First-principles data

r²SCAN+rVV10 gives one Ta atom on free-standing monolayer 1T-PtS2 with two S vacancies, one in each face and as close as they can be (at the transition state for passing through) a deformation energy of the sheet of 4.00 eV.

rev-vdW-DF2 gives K single atom + V_S(top) in free-standing 1H-TaS2 monolayer (at the highest point of the minimum-energy path through the sheet) a deformation energy of the sheet of 5.42 eV.

r²SCAN+rVV10 predicts that one Cu atom on suspended single-layer 1T-SnS2 with a closest-spaced pair of V_S, one per face (at the highest point of the minimum-energy path through the sheet) has a deformation energy of the sheet of 1.05 eV.

rev-vdW-DF2 predicts that one Ni atom on free-standing monolayer 1H-NbS2 with one S vacancy in the upper face (at the transition state for passing through) has a deformation energy of the sheet of 2.63 eV.